Computed values

| Formula | Case | Theory | Remark | Result |
|---|---|---|---|---|
| As–Hg pair (neutral atoms, isolated) | interaction energy as a fraction of the bare internuclear repulsion, lowest state identified | scalar-relativistic r2SCAN | not checked against measurements | screening function (0.35 Å apart) 0.0836; screening function (0.4 Å apart) 0.0658; screening function (0.45 Å apart) 0.0523; screening function (0.5 Å apart) 0.0415; screening function (0.6 Å apart) 0.0263; screening function (0.7 Å apart) 0.0175 |
| Te–Ta pair (neutral atoms, isolated) | interaction energy as a fraction of the bare internuclear repulsion, lowest state identified | scalar-relativistic r2SCAN | not checked against measurements; lacks spin-orbit coupling, which matters here | screening function (1.8 Å apart) 0.000240; screening function (2 Å apart) -3.41e-06; screening function (2.2 Å apart) -0.000127 |
| Si–Rh pair (neutral atoms, isolated) | interaction energy as a fraction of the bare internuclear repulsion, lowest state identified | scalar-relativistic r2SCAN | not checked against measurements | screening function (1.1 Å apart) 0.00697; screening function (1.2 Å apart) 0.00445; screening function (1.3 Å apart) 0.00271; screening function (1.4 Å apart) 0.00149; screening function (1.5 Å apart) 0.000643; screening function (1.6 Å apart) 4.45e-05 |
| Na–I pair (neutral atoms, isolated) | interaction energy as a fraction of the bare internuclear repulsion, lowest state identified | scalar-relativistic r2SCAN | not checked against measurements | screening function (1.8 Å apart) 0.000689; screening function (2 Å apart) -6.88e-05; screening function (2.2 Å apart) -0.000556 |
| H–Sb pair (neutral atoms, isolated) | interaction energy as a fraction of the bare internuclear repulsion, lowest state identified | scalar-relativistic r2SCAN | not checked against measurements | screening function (0.25 Å apart) 0.230; screening function (0.3 Å apart) 0.186; screening function (0.35 Å apart) 0.151; screening function (0.4 Å apart) 0.122; screening function (0.45 Å apart) 0.0996; screening function (0.5 Å apart) 0.0823 |
| Cd–La pair (neutral atoms, isolated) | interaction energy as a fraction of the bare internuclear repulsion, lowest state identified | scalar-relativistic r2SCAN | not checked against measurements; r2SCAN's free La atom has a configuration that isn't the lowest in CCSD(T) | screening function (1.8 Å apart) 0.000598; screening function (2 Å apart) 0.000325; screening function (2.2 Å apart) 0.000164; screening function (2.4 Å apart) 6.79e-05; screening function (2.6 Å apart) 1.17e-05; screening function (2.8 Å apart) -1.93e-05 |
| He–Br pair (neutral atoms, isolated) | interaction energy as a fraction of the bare internuclear repulsion, lowest state identified | scalar-relativistic r2SCAN | not checked against measurements | screening function (2.2 Å apart) 0.000542; screening function (2.4 Å apart) 0.000276; screening function (2.6 Å apart) 0.000135; screening function (2.8 Å apart) 6.29e-05 |
| an isolated pair of neutral C and Ca atoms | lowest electronic state found, the interaction energy over the bare nuclei's repulsion | scalar-relativistic r2SCAN | not checked against measurements | screening function (1.4 Å apart) 0.00190; screening function (1.5 Å apart) 0.000874; screening function (1.6 Å apart) 0.000128; screening function (1.8 Å apart) -0.00148; screening function (2 Å apart) -0.00283 |
| F–Na pair (neutral atoms, isolated) | interaction energy as a fraction of the bare internuclear repulsion, lowest state identified | scalar-relativistic r2SCAN | not checked against measurements | screening function (0.35 Å apart) 0.177; screening function (0.4 Å apart) 0.142; screening function (0.45 Å apart) 0.114; screening function (0.5 Å apart) 0.0917; screening function (0.6 Å apart) 0.0615; screening function (0.7 Å apart) 0.0435 |
| In–Lu pair (neutral atoms, isolated) | interaction energy as a fraction of the bare internuclear repulsion, lowest state identified | scalar-relativistic r2SCAN | not checked against measurements | screening function (0.4 Å apart) 0.0622; screening function (0.45 Å apart) 0.0482; screening function (0.5 Å apart) 0.0377; screening function (0.6 Å apart) 0.0243; screening function (0.7 Å apart) 0.0162; screening function (0.8 Å apart) 0.0108 |
| As–W pair (neutral atoms, isolated) | interaction energy as a fraction of the bare internuclear repulsion, lowest state identified | scalar-relativistic r2SCAN | not checked against measurements; lacks spin-orbit coupling, which matters here | screening function (1.6 Å apart) 0.000438; screening function (1.8 Å apart) 3.78e-05; screening function (2 Å apart) -0.000149; screening function (2.2 Å apart) -0.000215 |
| Al–Te pair (neutral atoms, isolated) | interaction energy as a fraction of the bare internuclear repulsion, lowest state identified | scalar-relativistic r2SCAN | not checked against measurements | screening function (0.5 Å apart) 0.0656; screening function (0.6 Å apart) 0.0465; screening function (0.7 Å apart) 0.0335; screening function (0.8 Å apart) 0.0235; screening function (0.9 Å apart) 0.0164; screening function (1 Å apart) 0.0117 |